{"formula": "Mo2O15P4", "sg": "P21, No. 4", "xc": "r2SCAN+U", "calculated Eg (nonpolar reference) [eV]": 2.96}
{"formula": "Ca2MnO4", "sg": "I41/acd", "xc": "r2SCAN+U", "vibrational free energy F_vib at T = 50 K [meV/atom]": 65, "vibrational free energy F_vib at T = 100 K [meV/atom]": 63, "vibrational free energy F_vib at T = 200 K [meV/atom]": 55, "vibrational free energy F_vib at T = 298 K [meV/atom]": 39, "vibrational free energy F_vib at T = 600 K [meV/atom]": -45, "vibrational free energy F_vib at T = 1000 K [meV/atom]": -214}
{"formula": "ordered Ba2AuAs0.5P0.5", "sg": "P2/m, No. 10", "xc": "HSE06 with spin–orbit coupling", "undoped Seebeck coefficient at 600 K in the density-of-states scattering model [μV/K]": -778, "undoped Seebeck coefficient at 900 K in the density-of-states scattering model [μV/K]": -516}
{"formula": "Engel's salt (KMgH9C2O10)", "xc": "DFT-r2SCAN", "shortest H–O distance [angstrom]": 0.98, "shortest C–O distance [angstrom]": 1.27, "shortest Mg–O distance [angstrom]": 2.06, "shortest K–O distance [angstrom]": 2.85}
{"formula": "AgO8RhS2", "sg": "C2/m, No. 12", "xc": "DFT-r2SCAN", "remark": "has imaginary modes; without LO-TO splitting", "ω_max(Γ) [1/cm]": 1270}
{"formula": "BiS3Sc", "sg": "P21/m, No. 11", "case": "for T = 300 K", "xc": "r2SCAN+rVV10", "κ_lat [W m⁻¹ K⁻¹]": 3.0, "isotopically pure lattice thermal conductivity [W m⁻¹ K⁻¹]": 3.0, "κph with boundary scattering for 100 nm grains [W m⁻¹ K⁻¹]": 2.0, "phonon thermal diffusivity Dph [mm²/s]": 2.0, "heat capacity at constant volume (Cv) [MJ/(m³ K)]": 1.52, "anharmonic phonon linewidth as a percentage of phonon frequency (weighted by heat capacity)": 2.3}
{"formula": "ClNd3O8Si2", "sg": "Pnma, No. 62", "xc": "DFT-r2SCAN", "remark": "without LO-TO splitting", "ω_max(Γ) [1/cm]": 1028}
{"formula": "Bi2ClErO4", "sg": "P4/mmm, No. 123", "case": "holes", "xc": "r2SCAN with spin–orbit coupling", "(PF/τ)_max (300 K, abs(S) ≥ 100 μV/K) [×10¹⁰ W/(m K² s)]": 11}
{"formula": "VOF3", "sg": "P21/c", "xc": "r2SCAN+rVV10 and r2SCAN", "position of the strongest Raman peak [1/cm]": 935, "percentage share of the strongest Raman line in the spectrum's area": 25, "Raman scattering efficiency of the most intense mode [×10⁻⁹ per cm per sr]": 740, "spectrally integrated Raman efficiency (all bands) [×10⁻⁹ per cm per sr]": 3000, "average electronic contribution to the dielectric constant": 3.22}
{"formula": "VZn5", "sg": "Cmmm, No. 65", "case": "V 2p photoelectron line, reference: vanadium, in space group 229", "xc": "DFT-r2SCAN", "binding energy with respect to EF [eV]": 511.59, "binding energy shift ΔEB [eV]": -0.51, "initial-state shift [eV]": 0.28, "relaxation contribution to the binding energy shift [eV]": -0.80}
{"formula": "BiCsO2", "sg": "C2/c, No. 15", "case": "conduction electrons", "xc": "r2SCAN with spin–orbit coupling", "S (600 K, doping 1e+18 cm⁻³) [μV/K]": -669, "S (600 K, doping 1e+19 cm⁻³) [μV/K]": -471, "S (600 K, doping 1e+20 cm⁻³) [μV/K]": -277, "S (600 K, doping 1e+21 cm⁻³) [μV/K]": -102}
{"formula": "Ca5Ga6O14", "sg": "Cmc21", "xc": "DFT-r2SCAN", "wavenumber of the most intense infrared band [1/cm]": 347, "maximum IR mode intensity [km/mol]": 793, "total IR intensity [km/mol]": 14309, "ωLO,max [1/cm]": 801}